DFT results

According to HSE06 on r²SCAN geometries, a Ga atom (bonded to 6 O; 3.29 Å from the defect) at an O vacancy holding one H (charge +1; as H on metal; the missing O was bonded to 1 In and 2 Ga; nearest metals Ga at 1.8 Å, In at 2.0 Å, Ga at 2.7 Å, Ga at 3.0 Å and In at 3.2 Å) in amorphous In-Ga oxide (In:Ga = 1:1) (remark: such values missed their lab check; a learned potential made the glass) has a ⁷¹Ga quadrupolar coupling constant C_Q of -12.9 MHz.
According to LAK on r²SCAN geometries, a Ga atom (bonded to 4 O; 3.10 Å from the defect) at interstitial H (charge +1; as a hydroxyl; nearest metals In at 2.6 Å, In at 2.7 Å, Ga at 3.0 Å, Ga at 3.1 Å and Zn at 3.1 Å) in low-density a-InGaZnO4 model with ρ = 5.24 g·cm⁻³ (remark: such values missed their lab check; a learned potential made the glass; the sign means little, as η is near 1) has a ⁷¹Ga quadrupolar coupling constant C_Q of 23.3 MHz.
According to r2SCAN, a Ga atom (bonded to 4 O; 3.60 Å from the defect) at interstitial H (charge +1; as a hydroxyl; nearest metals Ga at 2.3 Å, Ga at 2.4 Å, Ga at 2.5 Å, Ga at 2.5 Å and Ga at 3.1 Å) in a-GaZnO (Ga:Zn = 5:1) (remark: such values missed their lab check; a learned potential made the glass) has a ⁷¹Ga quadrupolar coupling constant C_Q of -14.2 MHz and an asymmetry parameter η of the electric field gradient tensor of 0.89.
At the LAK on r²SCAN geometries level, a Ga atom (with a share of the trapped electrons; neighbours O at 1.88, 1.90 and 1.93 Å; nearest metal In at 2.69 Å; 1.7 Å from the defect) at an O vacancy holding one H (charge -1; as H on metal; the missing O was bonded to 1 In and 2 Ga; nearest metals Ga at 1.7 Å, Ga at 1.9 Å, In at 2.0 Å, In at 3.2 Å and Ga at 3.2 Å) in amorphous In-Ga oxide (In:Ga = 3:1) (remark: such values missed their lab check; a learned potential made the glass; it may ionize in a larger cell; metals trap two of the electrons, and in HSE06 such forms are almost never as stable as charge +1) shows a ⁷¹Ga quadrupolar coupling constant C_Q of -23.3 MHz and an asymmetry parameter η of the electric field gradient tensor of 0.41.
According to r2SCAN, a Ga atom (bonded to 4 O; 2.31 Å from the defect) at interstitial H (charge -1; as a hydroxyl; nearest metals Ga at 2.3 Å, Zn at 2.5 Å, Zn at 2.5 Å, Zn at 2.5 Å and Ga at 2.6 Å) in a-InGaZnO (In:Ga:Zn = 4:2:3) (remark: such values missed their lab check; a learned potential made the glass; it may ionize in a larger cell; metals trap two of the electrons, and in HSE06 such forms are almost never as stable as charge +1) has a ⁷¹Ga quadrupolar coupling constant C_Q of 21.8 MHz and an asymmetry parameter η of the electric field gradient tensor of 0.16.
At the HSE06 on r²SCAN geometries level, a Ga atom (bonded to 4 O; 2.77 Å from the defect) at interstitial H (charge +1; as a hydroxyl; nearest metals Ga at 2.5 Å, Zn at 2.6 Å, Zn at 2.6 Å, Zn at 2.7 Å and Zn at 2.7 Å) in a-InGaZnO (In:Ga:Zn = 1:3:2) (remark: such values missed their lab check; a learned potential made the glass) shows a ⁷¹Ga quadrupolar coupling constant C_Q of 11.3 MHz.
According to HSE06 on r²SCAN geometries, a Ga atom (bonded to 4 O; 3.99 Å from the defect) at an O vacancy holding one H (charge +1; as H on metal; the missing O was bonded to 3 Ga; nearest metals Ga at 1.8 Å, Ga at 2.2 Å, Ga at 2.3 Å, Ga at 2.8 Å and Ga at 3.4 Å) in a-InGaO (In:Ga = 1:5) (remark: such values missed their lab check; a learned potential made the glass) has a ⁷¹Ga quadrupolar coupling constant C_Q of -13.2 MHz.
According to HSE06 on r²SCAN geometries, a Ga atom (bonded to 4 O at 1.82 to 1.87 Å) in amorphous In-Ga oxide (In:Ga = 1:2) (defect-free, quenched sample 1) (remark: such values missed their lab check; a learned potential made the glass) has a ⁷¹Ga quadrupolar coupling constant C_Q of 18.0 MHz.
According to HSE06 on r²SCAN geometries, a Ga atom (bonded to 5 O at 1.88 to 2.09 Å) in a-InGaZnO (In:Ga:Zn = 2:2:1) (defect-free, melt-quenched sample 2) (remark: such values missed their lab check; a learned potential made the glass) has a ⁷¹Ga quadrupolar coupling constant C_Q of -12.0 MHz.
At the r2SCAN level, a Ga atom (bonded to 4 O; 3.82 Å from the defect) at an O vacancy holding one H (charge -1; as H on metal; the missing O was bonded to 2 Ga and 2 Zn; nearest metals Zn at 1.9 Å, Ga at 2.1 Å, Ga at 2.1 Å, Zn at 2.2 Å and Zn at 3.2 Å) in a-GaZnO (Ga:Zn = 1:1) (remark: such values missed their lab check; a learned potential made the glass; metals trap two of the electrons, and in HSE06 such forms are almost never as stable as charge +1) shows a ⁷¹Ga quadrupolar coupling constant C_Q of 6.5 MHz and an asymmetry parameter η of the electric field gradient tensor of 0.70.
According to r2SCAN, a Ga atom (bonded to 4 O; 2.73 Å from the defect) at an O vacancy (charge +2; the missing O was bonded to 2 Ga; nearest metals Ga at 2.4 Å, Ga at 2.7 Å, Ga at 3.0 Å, Ga at 3.3 Å and Ga at 3.5 Å) in amorphous Ga2O3 (remark: such values missed their lab check; a learned potential made the glass) has a ⁷¹Ga quadrupolar coupling constant C_Q of -28.0 MHz and an asymmetry parameter η of the electric field gradient tensor of 0.88.
At the LAK on r²SCAN geometries level, a Ga atom (bonded to 5 O; 2.42 Å from the defect) at interstitial H (charge -1; as a hydroxyl; nearest metals Ga at 2.4 Å, In at 2.6 Å, In at 2.6 Å, Ga at 2.8 Å and In at 2.9 Å) in a-InGaO (In:Ga = 2:1) (remark: such values missed their lab check; a learned potential made the glass; metals trap two of the electrons, and in HSE06 such forms are almost never as stable as charge +1) shows a ⁷¹Ga quadrupolar coupling constant C_Q of -5.6 MHz.
At the r2SCAN level, a Ga atom (bonded to 4 O; 2.55 Å from the defect) at interstitial H (charge -1; as a hydroxyl; nearest metals Ga at 2.4 Å, In at 2.4 Å, Ga at 2.6 Å, Ga at 2.7 Å and Ga at 3.3 Å) in amorphous In-Ga-Zn oxide (In:Ga:Zn = 1:4:1) (remark: such values missed their lab check; a learned potential made the glass; metals trap two of the electrons, and in HSE06 such forms are almost never as stable as charge +1; includes a lasting rearrangement of the glass) shows a ⁷¹Ga quadrupolar coupling constant C_Q of -20.7 MHz and an asymmetry parameter η of the electric field gradient tensor of 0.61.
According to LAK on r²SCAN geometries, a Ga atom (bonded to 4 O; to 5 O without the defect; 2.16 Å from the defect) at an O vacancy (charge +2; the missing O was bonded to 1 In and 2 Ga; nearest metals In at 1.8 Å, Ga at 1.9 Å, Ga at 2.2 Å, Ga at 3.5 Å and Zn at 3.7 Å) in amorphous In-Ga-Zn oxide (In:Ga:Zn = 1:2:1) (remark: such values missed their lab check; a learned potential made the glass; includes a lasting rearrangement of the glass) has a ⁷¹Ga quadrupolar coupling constant C_Q of -11.0 MHz.
According to r2SCAN, a Ga atom (bonded to 4 O; 3.84 Å from the defect) at interstitial H (charge -1; as H on metal; nearest metals Zn at 1.7 Å, Zn at 1.7 Å, Zn at 1.8 Å, In at 2.9 Å and Zn at 3.3 Å) in a-InGaZnO (In:Ga:Zn = 5:1:6) (remark: such values missed their lab check; a learned potential made the glass; usually not the lowest form at this charge; includes a lasting rearrangement of the glass) has a ⁷¹Ga quadrupolar coupling constant C_Q of 8.4 MHz and an asymmetry parameter η of the electric field gradient tensor of 0.29.
According to HSE06 on r²SCAN geometries, a Ga atom (bonded to 5 O; 3.95 Å from the defect) at an O vacancy holding one H (charge +1; as H on metal; the missing O was bonded to 3 In and 1 Ga; nearest metals In at 2.1 Å, Ga at 2.2 Å, In at 2.3 Å, In at 2.7 Å and Zn at 3.0 Å) in amorphous In-Ga-Zn oxide (In:Ga:Zn = 4:1:1) (remark: such values missed their lab check; a learned potential made the glass) has a ⁷¹Ga quadrupolar coupling constant C_Q of 10.4 MHz.
At the HSE06 on r²SCAN geometries level, a Ga atom (bonded to 4 O at 1.82 to 1.87 Å) in amorphous In-Ga-Zn oxide (In:Ga:Zn = 2:1:1) (defect-free, quenched sample 5) (remark: such values missed their lab check; a learned potential made the glass) shows a ⁷¹Ga quadrupolar coupling constant C_Q of -6.6 MHz.
According to LAK on r²SCAN geometries, a Ga atom (neighbours O at 1.87, 1.88 and 1.91 Å; H at 1.52 Å; nearest metal Ga at 3.01 Å; 1.52 Å from the defect) at interstitial H (charge -1; as H on metal; nearest metals Ga at 1.5 Å, Zn at 2.2 Å, Zn at 2.3 Å, Zn at 2.9 Å and Zn at 3.4 Å) in amorphous Ga-Zn oxide (Ga:Zn = 1:2) (remark: such values missed their lab check; a learned potential made the glass; usually not the lowest form at this charge) has a ⁷¹Ga quadrupolar coupling constant C_Q of -29.4 MHz and an asymmetry parameter η of the electric field gradient tensor of 0.50.
At the r2SCAN level, a Ga atom (bonded to 4 O; 3.20 Å from the defect) at interstitial H (charge -1; as H on metal; nearest metals Zn at 1.7 Å, In at 1.8 Å, Zn at 2.6 Å, Ga at 3.2 Å and Zn at 3.2 Å) in a-InGaZnO (In:Ga:Zn = 1:1:4) (remark: such values missed their lab check; a learned potential made the glass; usually not the lowest form at this charge) shows a ⁷¹Ga quadrupolar coupling constant C_Q of -11.7 MHz and an asymmetry parameter η of the electric field gradient tensor of 0.77.
At the HSE06 on r²SCAN geometries level, a Ga atom (bonded to 4 O; 3.05 Å from the defect) at an O vacancy (charge +2; the missing O was bonded to 1 In and 2 Ga; nearest metals In at 2.2 Å, Ga at 3.0 Å, Ga at 3.0 Å, Zn at 3.1 Å and Ga at 3.4 Å) in a-InGaZnO (In:Ga:Zn = 1:1:2) (remark: such values missed their lab check; a learned potential made the glass; the sign means little, as η is near 1) shows a ⁷¹Ga quadrupolar coupling constant C_Q of -21.4 MHz.
At the LAK on r²SCAN geometries level, a Ga atom (bonded to 4 O; 2.76 Å from the defect) at an O vacancy holding two H (charge +2; as one H on metal and a hydroxyl; the missing O was bonded to 1 In, 1 Ga and 2 Zn; nearest metals Zn at 1.8 Å, Zn at 2.0 Å, Ga at 2.2 Å, In at 2.9 Å and Zn at 3.3 Å) in amorphous In-Ga-Zn oxide (In:Ga:Zn = 2:1:2) (remark: such values missed their lab check; a learned potential made the glass) shows a ⁷¹Ga quadrupolar coupling constant C_Q of -13.3 MHz.